Computed values

Rb3CuI2 (rubidium copper iodide) (Immm), +1.5% biaxial strain in (001), no Poisson relaxation by LDA+U (remark: without LO-TO splitting) -> highest-frequency Γ mode without LO–TO splitting 86 cm-1
TaAgZnIn (P4mm), on the lattice of ZrAgZnIn by HISS (remark: without LO-TO splitting) -> highest-frequency Γ mode without LO–TO splitting 177 cm-1
AcKSe2 (actinium potassium selenide) (R-3m) by PBEsol (remark: without LO-TO splitting) -> highest-frequency Γ mode without LO–TO splitting 146 cm-1
intermetallic BaAg2 (P6/mmm) by HSE06 (remark: without LO-TO splitting) -> highest-frequency Γ mode without LO–TO splitting 119 cm-1
SrRuP (strontium ruthenium phosphide) (P4/nmm), (001) in-plane biaxial strain of -2.4% by PBEsol (remark: without LO-TO splitting) -> highest-frequency Γ mode without LO–TO splitting 381 cm-1
MnRuP4 (manganese ruthenium phosphide) (P2/m) by MACE-MPA-0 (machine-learned potential) (remark: without LO-TO splitting) -> highest-frequency Γ mode without LO–TO splitting 378 cm-1
zinc silicon nitride (R3m) by rev-vdW-DF2 (remark: without LO-TO splitting) -> highest-frequency Γ mode without LO–TO splitting 982 cm-1
LuCuSi (lutetium copper silicide) (P63mc), +3% biaxial strain in (0001), no Poisson relaxation by PBEsol (remark: without LO-TO splitting) -> highest-frequency Γ mode without LO–TO splitting 287 cm-1